Simulation summary

PmRhTeO6 (space group P-31c) by r2SCAN meta-GGA => magnitude of the O quadrupole coupling constant 6.65 MHz, max. NQR freq. (O) 1.83 MHz